DFT results

[PET-OMAD-S (machine-learned potential)] monoclinic ordered LiSrAs₀.₇₅P₀.₂₅ in Pm, monoclinic: polycrystalline shear wave velocity = 2.670 km/s, elastic Debye temperature θD = 312.9 K
[PET-OMAD-S (machine-learned potential)] monoclinic MgZn₃Cd₂S₂Se₄ in Cm, monoclinic: polycrystalline shear wave velocity = 2.074 km/s, elastic Debye temperature θD = 241.6 K
[DFT (PBEsol)] rhombohedral CoCu₆ in R3̄m, rhombohedral: polycrystalline shear wave velocity = 2.684 km/s, elastic Debye temperature θD = 400.9 K
[PET-OMat-S (machine-learned potential)] hexagonal U₃Fe₂PtGa₃ in P6̄, hexagonal: polycrystalline shear wave velocity = 1.744 km/s, elastic Debye temperature θD = 225.3 K
[PET-MAD-S 1.6 (machine-learned potential)] rhombohedral La₃AlS₆ in R3, rhombohedral: polycrystalline shear wave velocity = 2.373 km/s, elastic Debye temperature θD = 269.4 K
[r2SCAN meta-GGA] monoclinic ordered Sn₀.₂₅Ge₀.₅Si₀.₂₅SeS in P2, monoclinic: polycrystalline shear wave velocity = 1.908 km/s, elastic Debye temperature θD = 210.0 K
[Stillinger-Weber (force field)] triclinic Zn₃CdHg₂S₆ in P1, triclinic: polycrystalline shear wave velocity = 2.118 km/s, elastic Debye temperature θD = 251.6 K
[MACE-MPA-0 (machine-learned potential)] monoclinic ordered Ir₂Si₀.₂₅Ge₀.₇₅ in Pm, monoclinic: polycrystalline shear wave velocity = 2.300 km/s, elastic Debye temperature θD = 318.8 K
[MACE-MPA-0 (machine-learned potential)] MoW2Ni3P3 in Amm2: polycrystalline shear wave velocity = 2.875 km/s, elastic Debye temperature θD = 419.3 K
[Stillinger-Weber (force field)] monoclinic ordered Cd₀.₂₅Hg₀.₂₅Zn₀.₅Te₀.₇₅Se₀.₂₅ in Pm, monoclinic: polycrystalline shear wave velocity = 1.835 km/s, elastic Debye temperature θD = 198.1 K
[PET-OMat-S (machine-learned potential)] orthorhombic PdPtNi₄B₂ in Amm2, orthorhombic: polycrystalline shear wave velocity = 2.257 km/s, elastic Debye temperature θD = 345.2 K
[MACE-MPA-0 (machine-learned potential)] monoclinic La₃BiIn₄O₁₂ in Pm, monoclinic: polycrystalline shear wave velocity = 2.716 km/s, elastic Debye temperature θD = 372.7 K
[DFT (PBEsol)] monoclinic Rb₂CaZn₂Se₃S in Cm, monoclinic: polycrystalline shear wave velocity = 2.008 km/s, elastic Debye temperature θD = 222.5 K
[r2SCAN meta-GGA] LuMnRuSi2 in I-4m2: polycrystalline shear wave velocity = 3.245 km/s, elastic Debye temperature θD = 428.1 K
[PET-OMat-S (machine-learned potential)] monoclinic Ru₈CoRhNi₆ in Cm, monoclinic: polycrystalline shear wave velocity = 3.147 km/s, elastic Debye temperature θD = 449.7 K
[MACE-MPA-0 (machine-learned potential)] MoWIr2Rh6Ni6 in I-42m: polycrystalline shear wave velocity = 2.939 km/s, elastic Debye temperature θD = 413.2 K
[DFT (PBEsol)] monoclinic Cu₂CdSiSe₃Te in Cm, monoclinic: polycrystalline shear wave velocity = 2.080 km/s, elastic Debye temperature θD = 243.4 K
[DFT (PBEsol)] monoclinic ordered Mg₀.₅Hg₁.₅OS in C2, monoclinic: polycrystalline shear wave velocity = 1.279 km/s, elastic Debye temperature θD = 159.6 K
[EAM (force field)] monoclinic PtAuAg₁₀ in Cm, monoclinic: polycrystalline shear wave velocity = 1.673 km/s, elastic Debye temperature θD = 219.0 K
[PET-OMat-S (machine-learned potential)] Mg6Te5Se in C2/m: polycrystalline shear wave velocity = 2.647 km/s, elastic Debye temperature θD = 295.7 K
[MACE-MPA-0 (machine-learned potential)] triclinic ordered Cs₀.₅K₀.₂₅Rb₀.₂₅InO in P1, triclinic: polycrystalline shear wave velocity = 1.397 km/s, elastic Debye temperature θD = 151.9 K
[PET-OMat-S (machine-learned potential)] monoclinic CoNi₂CuPt in C2, monoclinic: polycrystalline shear wave velocity = 2.551 km/s, elastic Debye temperature θD = 370.9 K
[PET-OMat-S (machine-learned potential)] orthorhombic Co₄ZrNbGe₄ in Cmmm, orthorhombic: polycrystalline shear wave velocity = 2.855 km/s, elastic Debye temperature θD = 391.3 K
[PET-OMat-S (machine-learned potential)] monoclinic SnGe₅Se₃Te₂S in Cm, monoclinic: polycrystalline shear wave velocity = 1.814 km/s, elastic Debye temperature θD = 202.6 K
[PET-MAD-S 1.6 (machine-learned potential)] YSc3Te8 in C2: polycrystalline shear wave velocity = 1.895 km/s, elastic Debye temperature θD = 206.7 K
[PET-OMat-S (machine-learned potential)] orthorhombic CoNi₅PdSb in I2₁2₁2₁, orthorhombic: polycrystalline shear wave velocity = 2.443 km/s, elastic Debye temperature θD = 351.9 K
[r2SCAN meta-GGA] tetragonal ordered Mo₀.₅W₂.₅Si in P4̄m2, tetragonal: polycrystalline shear wave velocity = 3.188 km/s, elastic Debye temperature θD = 430.7 K
[Stillinger-Weber (force field)] monoclinic ordered Zn₀.₂Hg₀.₈Se₀.₄Te₀.₆ in Cm, monoclinic: polycrystalline shear wave velocity = 1.494 km/s, elastic Debye temperature θD = 160.5 K
[DFT (PBEsol)] monoclinic ordered W₁.₅Mo₀.₅TaAl in Pm, monoclinic: polycrystalline shear wave velocity = 3.019 km/s, elastic Debye temperature θD = 399.3 K
[PET-OMat-S (machine-learned potential)] monoclinic Mn₃FePt₄Ni₅ in Cm, monoclinic (remark: not the ground state): polycrystalline shear wave velocity = 2.409 km/s, elastic Debye temperature θD = 340.0 K
[SevenNet-0 (machine-learned potential)] orthorhombic HfTi₃Mn₃Ir in Pmmm, orthorhombic: polycrystalline shear wave velocity = 2.289 km/s, elastic Debye temperature θD = 317.0 K
[SevenNet-0+D3(BJ) (machine-learned potential)] cubic ordered Mg₂Si₀.₅Ge₀.₅O₄ in F4̄3m, cubic: polycrystalline shear wave velocity = 5.098 km/s, elastic Debye temperature θD = 787.4 K